Simulation summary

crystal, space group, system, method, substitution energy E_sub [eV]
chalcopyrite MgSiAs2, I-42d, "Sc substituting for Mg, 1 in 16", PBEsol, 0.31